Crystal, Symmetry, Case, Theory, Remark, Result
gallium-doped Si3Ge (P-4m2) containing 2.5×10²⁰ cm⁻³ of substitutional Ga_Si (0.694% of that sublattice), -, "ordered alloy, charge-neutral dopants repeated periodically, Si_2Ge_2-coordinated site, cell at the pristine-host r2SCAN lattice, site symmetry mm2 (C2v), spin-orbit omitted", r²SCAN, "not checked against measurements; another form is close in energy, and other methods may prefer it", εv − εF for the undoped host with a jellium background at matched hole concentration 0.147 eV
C_Si near the 4H-SiC(0001)/Al2O3 interface, -, "site bound to 4 C in 4H-SiC, 0.6 Å from interface 2, where its (000-1) carbon face meets Al2O3", HISS, one site in one model; includes a wider rearrangement of the stack; the same calculation in HSE06 missed its lab check, (+2/+1) charge transition level above the VBM of 4H-SiC 1.79 eV; (+1/-1) charge transition level above the VBM of 4H-SiC 1.99 eV
amorphous-phase Al3O3N, -, "reaction Al-N + H2 → Al-H + H-N of one molecule with one Al-N bond, at a representative 1.85 Å Al–N bond, with the attacked Al coordinated by 2 O and 2 N, and the leaving N by 4 Al at 85°, 107° and 125° to that bond", r2SCAN+rVV10, "barely checked against measurements; a learned potential made the glass; other bonds change too; probably about 0.2 eV too low, to judge by coupled cluster on molecules; the search is unsure in glasses with a metal; includes the molecule's move from another atom, where it may react more easily; the attacked bond doesn't fully break", activation barrier ΔE‡ referenced to the molecule's most stable precursor state at the bond 1.13 eV
HCHO on CO-precovered Rh(111) (9.9 CO/nm²), -, 1.01 nm² surface supercell, RPBE//rev-vdW-DF2, the same calculation in rev-vdW-DF2 missed its lab check on clean surfaces, adsorption energy E_ads (negative = bound) 0.26 eV; ΔE_ads relative to the clean surface (positive = weaker adsorption) 0.60 eV
Al2Sc, Fd-3m, "free-standing 2.4 nm thick (111) film, 21 atomic layers, both faces Al-terminated and cut 1.64 Å above the next Sc layer", PBEsol on rescaled r2SCAN geometries, this method missed its lab check on elements' work functions, work function Φ 4.37 eV
a-InGaZnO4 (cooling rate 3 K/ps), -, "O atom (bonded to 1 Ga and 2 Zn; 3.71 Å from the defect) at interstitial H (charge +1; as a hydroxyl; nearest metals Ga at 2.5 Å, In at 2.7 Å, Ga at 2.9 Å, In at 3.1 Å and Zn at 3.1 Å)", HSE06 on r2SCAN geometries, such values missed their lab check; a learned potential made the glass, electric quadrupole coupling constant C_Q of the O-17 nucleus 3.47 MHz
oxygen-vacancy–hydrogen complex near the interface of an amorphous HfO2 film on amorphous Al2O3, -, 0.9 Å from interface 1 on the amorphous HfO2 side, HSE06, one site in one model; its depth differs with its charge, "net spin moment of the cell at charge -1 0.00 μB; shortest interatomic distance from the H atom to a bonded neighbour, Hf, charge state -1 1.932 angstrom; IAO charge on the hydrogen atom (q = -1) -0.25 e"
bare monoclinic HfO2(-111), -, "Cl atom (in Cl3Ti; bonded to Ti, and to 2 Hf of the surface) of the adsorbed product of the step TiCl3* → TiCl2* + Cl* (earlier: TiCl4 dissociates at its bond to Cl), coverage 0.76 per nm²", PBEsol ΔSCF on r2SCAN+rVV10 geometries, "its lab check passed, but had no case like this; the product may have lower forms", "Cl 2p3/2 binding energy (referenced to the vacuum level of the adsorbate-free surface, calibrated to one measured line) 203.81 eV"
diffusion of the pair of substitutional Cu and a vacancy on Si sites in bulk fluorite NiSi2, -, -, r²SCAN, not checked against measurements, migration energy barrier 1.65 eV
C-type yttrium oxide, -, "O_i–O_i center, charge +1, spin 1/2, about C1 symmetry, nucleus: O with 4 Y at 2.27 to 2.32 Å, 2.68 Å from the atom with the most spin", PBEsol on HSE06 geometries, -, ¹⁷O isotropic hyperfine coupling constant -3.00 MHz; ¹⁷O dipolar hyperfine coupling T (A∥ = a_iso + 2T) -8.60 MHz; nuclear quadrupole coupling constant of ¹⁷O -0.91 MHz; net spin within the atom's Voronoi cell 0.055 electrons
reaction of adsorbed RuOF4 with adsorbed Al to give adsorbed RuOF3 and adsorbed AlF on Ru(0001) pre-covered with 13.8 Al atoms per nm², -, 1.02 nm² surface supercell, rev-vdW-DF2, "this method missed its lab check on clean surfaces' barriers; an adsorbed state may be short-lived; it may split as it lands; the surface itself rearranges; the barrier may be too high, as the path starts above the reactants' lowest state; the barrier may be too low, as DFT didn't follow the whole path", energy barrier measured from the isolated adsorbed reactants 1.40 eV
tin disulfide (SnS2), P-3m1, "1T polytype, pulled in tension in the [2-1-10] direction, other stresses relaxed", r2SCAN+rVV10, past the first instability in r2SCAN+rVV10, true tensile stress σ at ε = 32.5% 12.2 GPa; true tensile stress σ at ε = 35% 12.0 GPa
"MoO2Cl2 + GeH2 → MoO2(GeH2Cl)Cl (insertion, gas phase)", -, -, r2SCAN-D4//ωB97X-D3(BJ), the same calculation in ωB97M-V missed its lab check on activation energies, "TS enthalpy at 298 K relative to separated reactants (singlet pathway, step 2 of 2) -136.5 kJ/mol"
NH2 on 4H-SiC(000-1) terminated by one H atom per surface C atom, -, "coverage 1.02 per nm², reacted: NH3 (with H from the surface, unbound)", r2SCAN+rVV10, not checked against measurements; other products may be lower, adsorption energy of the reacted state relative to the gas-phase molecule (negative if exothermic) -0.64 eV
amorphous In-Ga-Zn oxide (In:Ga:Zn = 5:1:3), -, "In atom (bonded to 5 O at 2.08 to 2.32 Å) (the higher in coupling of 2 such), defect-free, quenched sample 6", LAK on r2SCAN geometries, "such values missed their lab check, which had only other elements; a learned potential made the glass", ¹¹⁵In quadrupolar coupling constant C_Q 287 MHz
rearranged form of amorphous Si3N4 with NH2 and NH, -, "one impact of a neutral 25 eV Ne atom, incident along the normal, aimed at a point 0.1 Å from the highest Si atom, on a line that passes 0.60 Å from H 0.7 Å above the top and 0.66 Å from N at the top, slab at 0 K, depths below the host's highest atom, negative above it", r2SCAN molecular dynamics, "one trajectory, not a mean; a learned potential made the glass", potential energy change ΔV at 0.8 fs along the trajectory 0.01 eV; potential energy change ΔV at 5 fs along the trajectory 0.04 eV; potential energy change ΔV at 9.3 fs along the trajectory 0.66 eV; potential energy change ΔV at 13.6 fs along the trajectory 4.56 eV; potential energy change ΔV at 17.8 fs along the trajectory 8.71 eV; potential energy change ΔV at 19.7 fs along the trajectory 8.73 eV
NbSi2, P6222, "Pd migration by the vacancy mechanism, on Nb's site, paired with a vacancy of Nb", r²SCAN, -, "net atomic charge of Pd from Bader analysis, lowest-energy state -0.58 e; magnetic moment of the palladium atom in the minimum-energy configuration 0 μB; ΔV_rel (ground state) -6.5 Å3; shortest Pd-Si distance in the lowest-energy state 2.58 angstrom; shortest Pd-Nb distance in the lowest-energy state 3.21 angstrom"
hydroxylated (0001) face of La2O3 in the hexagonal phase with an areal density of 10.0 OH per nm², -, "band of the O-H stretch of hydrogen-bonded OH bonded to two La and Mo (one mode per cell) at the reacting site after the step O-H* + MoO2Cl2 → O-MoO2Cl* + HCl, 1.2 nm² supercell", rev-vdW-DF2, not checked against measurements; one of several forms of this termination; the product may have lower forms, out-of-plane IR intensity per cell 0.0 km/mol
Ga-Zn-O in the amorphous phase (Ga:Zn at. ratio 5:1), -, "Ga atom (bonded to 4 O; 2.82 Å from the defect) at interstitial H (charge -1; as H on metal; nearest metals Zn at 1.6 Å, Ga at 1.8 Å, Ga at 2.7 Å, Ga at 2.8 Å and Ga at 2.8 Å)", r²SCAN, "not checked against measurements; a learned potential made the glass; usually not the lowest form at this charge; without the cell's charged background, about 0.2 eV higher per unit of positive charge; with the core hole its sign may differ", "Ga 1s binding energy shift in the initial-state approximation, relative to the Ga mean in the pristine film 0.14 eV; Ga 1s binding energy shift without final-state effects, relative to the same atom in the absence of the defect -0.09 eV"
monoclinic gallium oxide, -, "vanadium at the gallium position, charge state +2, on the octahedral gallium site", r²SCAN, -, on-site force constant of V along the softest direction 24.4 eV/Å²; intermediate principal value of the onsite force-constant tensor Φii of the vanadium atom 26.4 eV/Å²; maximum principal value of the onsite force-constant tensor Φii of the vanadium atom 33.9 eV/Å²
silicon vacancy close to the Si(001)/HfSiO4 interface, -, "0.4 Å into the Si from interface 1, the upper (001) face of Si against HfSiO4, at a site bonded to 2 O + 2 Si", HSE06, one site in one model; a metastable level; includes a wider rearrangement of the stack; not converged with the cell's size; this method missed its lab check, "Et − Ev (-1/-2), Si 0.86 eV; EC − Et (-1/-2, Si) 0.27 eV; thermodynamic charge-state transition energy (-1/-2) measured from the valence band top of amorphous HfSiO4 3.62 eV; trap level (-1/-2) below EC of a-HfSiO4 2.28 eV"
c-[CCCH2CH2CCH(O)CH2CH2]* + O* → c-[CCCH2CH2CH(O)CCH2CH]* + OH* on Ir(100), -, -, optB88-vdW//rev-vdW-DF2, the same calculation in rev-vdW-DF2 missed its lab check, energy barrier measured from the isolated adsorbed reactants 1.72 eV
an extra Sb atom in amorphous TiSi, -, "relaxed from the largest voids, mean over sites", PBEsol on r2SCAN geometries, the same calculation in r2SCAN missed its lab check; a learned potential made the glass; single hops understate the barrier to diffusion, "lowest barrier for a single hop 1.73 eV; transition-state solution energy for the easiest hop, relative to bulk antimony 2.74 eV"
titanium nitride (TiN), Fm-3m, "migration of the phosphorus interstitial, host N pushed off its site and replaced by P in the relaxed initial state", PBEsol on rescaled r2SCAN geometries, "not checked against measurements; the small cell strains the interstitial, raising its energy; the small cell strains the saddle, raising its energy; a lower path may have been missed", migration barrier for 3D diffusion without ZPE correction 1.71 eV; energy barrier to diffusion in 3D with zero-point vibrational energy from r2SCAN 1.68 eV
copper on Al sites in the RuAl(110) / N-terminated TiN(111) coincidence interface, -, "site of lowest segregation energy, one solute atom per 1.64 nm², near-coincidence match of 13:21 surface cells, in-plane rotation 11.3°, misfit accommodated by straining TiN 1.7% and -1.2%", r²SCAN, "an idealized interface, with no sites tried inside the TiN", nearest N neighbor distance of the Cu solute 1.87 angstrom; nearest Ru neighbor distance of the Cu solute 2.54 angstrom; net Bader charge of the Cu solute 0.27 e; μ_Hirshfeld(Cu solute) 0.00 μB; Voronoi volume of the Cu solute 12.6 Å3
tungsten trioxide (WO3), P2_1/c, point defect Pd_i, r2SCAN with HSE06 band edges, a further charge may be stable; a lower state may be missing, highest thermodynamically stable charge state 4 e
diamond (carbon), -, "Be_C–H_i center, spin magnetic moments of 1 and 0 μB in charge states 0 and -1, respectively", DD-r2SCAN, "such barriers missed their lab check, and real ones can be far lower", "non-radiative hole-capture barrier by Marcus theory, starting from charge state -1 0.27 eV"
gaseous ZrCpMe, -, name: (cyclopentadienyl)(methyl)zirconium, binary-encounter-Bethe (BEB) theory on G0W0 levels//ωB97X-D3(BJ), not checked against measurements, Maxwellian-averaged ionization rate coefficient at an electron temperature of 2 eV 2.6e-15 m³/s; Maxwellian-averaged ionization rate coefficient at an electron temperature of 3 eV 1.2e-14 m³/s; Maxwellian-averaged ionization rate coefficient at an electron temperature of 5 eV 5.1e-14 m³/s; Maxwellian-averaged ionization rate coefficient at an electron temperature of 10 eV 2e-13 m³/s
wurtzite AlN, P63mc, "vacancy of Al next to a vacancy of N, net spin 1 μB at charge -1 and 0 μB at charge -2", HSE06 + one-dimensional multiphonon theory, "the carrier changes its orbital on the way; such values missed their lab check badly, and real capture can be far faster", "electron capture cross-section σn at 300 K via direct multiphonon emission, defect charge q = -1 before capture 5.4e-23 cm²; electron capture cross-section σn at 450 K via direct multiphonon emission, defect charge q = -1 before capture 1.3e-21 cm²; electron capture coefficient Cn at 300 K by direct multiphonon capture, initial charge state -1 1.2e-15 cm³/s; activation energy of the electron capture cross-section near 300 K, charge state -1 0.19 eV"
nitrogen vacancy near the SiO2/GaN(1-100) interface, -, "1.7 Å from the interface 1 plane, in GaN, coordinated to 4 Ga", HISS, one site in one model; shallow levels aren't counted; the defect moves or rebonds away from this site; includes a wider rearrangement of the stack; its rebonding leaves an atom further out short of a bond, "most stable defect charge state with the Fermi energy at the valence-band maximum of GaN 3 e; q(EF = E_CBM), GaN -1 e"
amorphous In-Ga oxide (In:Ga = 1:5), -, "19 O atoms (those within 4 Å of the defect) at an O vacancy with one H 2.9 Å away (charge -1; as H on metal; the missing O was bonded to 4 Ga; the metals nearest to the vacant site are Ga at 1.4 Å, Ga at 1.5 Å, Ga at 2.4 Å, Ga at 3.5 Å and Ga at 3.8 Å)", r²SCAN, "not checked against measurements; a learned potential made the glass; metals trap two of the electrons, and in HSE06 such forms are almost never as stable as charge +1; without the cell's charged background, about 0.2 eV higher per unit of positive charge", average initial-state O 1s BE shift vs. the same atoms in the defect-free cell -0.20 eV
the reaction cyclo[CH2CH2CH2CH2CH2]* → cyclo[CH2CH2CH2CH2CH]* + H* on Mo/Si-terminated tetragonal MoSi2(110), -, -, harmonic transition-state theory on optB88-vdW//rev-vdW-DF2, the same calculation in rev-vdW-DF2 missed its lab check on barriers, "log10(kf/s⁻¹) at 200 °C 2.2; log10(kf/s⁻¹) at 300 °C 4.0; log10(kf/s⁻¹) at 400 °C 5.2; log10 of the reverse rate constant in s⁻¹ at 300 °C, per site at unit coverages 6.5; log10 γ at 300 °C, γ = reaction probability per gas-surface collision -6.2"